DFT results

When W3Nb2S2Se8 (P3m1) is calculated with HSE06, the density of states within about 0.4 eV of the Fermi level is 0.338 states/eV per atom.
When ordered As2Te1.5S1.5 (Cm) (biaxially strained by +2.4% in the (001) plane) is calculated with HSE06+D3, the lattice constant a is 14.21 Å, the lattice constant b is 3.860 Å, the lattice constant c is 9.606 Å, the density is 4.936 g/cm³, the mean distance to the nearest neighbour is 2.448 Å and the shortest distance from Te to its first shell of neighbours is 2.663 Å.
We ran rMS-RPBEl on LuN2 (Fm-3m) and found that its theoretical band gap is 0.00 eV.
When K4RbCsI6 (C2/m) is calculated with PET-OMat-S (machine-learned potential), the volume is 49.7 Å³/atom.
We ran EAM (force field) on MoTa8 (I4/mmm) and found that its bulk modulus is 198 GPa.
When fluorine (F) (Fmmm) (at 4 GPa) is calculated with LDA, the theoretical band gap is 0.80 eV.
We ran PBEsol on ordered HfIrCoIn0.5Ga0.5 (P-4m2) (biaxially strained by +1% in the (001) plane) and found that its volume is 15.4 Å³/atom.
When YAg2Ga2 (I4/mmm) is calculated with PBEsol, the lowest optical phonon at the zone centre (negative if imaginary) is 73.66 cm⁻¹.
When MgTiO3 (R-3) (R-3 order with 62% unlike pairs) is calculated with PBEsol, the volume is 10.4 Å³/atom.
When AuLa3N3 (P4/mmm) (+2.25% uniaxial deformation along [100]) is calculated with SOGGA, the volume is 17.9 Å³/atom.
We ran HSE06 on B2 MnNi (Pm-3m) (biaxially strained by +1% in the (001) plane) and found that its theoretical band gap is 0.00 eV. Experiment gives unstrained MnNi (L1_0, P4/mmm) a band gap of 0 eV (a metal, no gap).
We ran r²SCAN+rVV10 on SnW2Te4Se2 (P3m1) and found that its density of states within about 0.2 eV of the Fermi level is 0.126 states/eV per atom.
We ran r²SCAN on Sn3VN (C2/m) (remark: doubtful: the cells may differ in a second way, such as a distortion that only some of them made, so their differences needn't come from the stated change) and found that its volume is 21.4 Å³/atom.
We ran HSE06@PBE on LiBGeO4 (I-4) (biaxially strained by -0.5% in the (110) plane) and found that its theoretical smallest direct gap is 6.932 eV.
We ran PBEsol on TiHf2SiC4 (P3m1) (P3m1 atomic arrangement with 10% mixed pairs) and found that its energy of formation is -0.17 eV/atom.
When Ga2Hf3 (P4/mbm) (biaxially strained by +1% in the (001) plane) is calculated with HSE06, the theoretical band gap is 0.00 eV.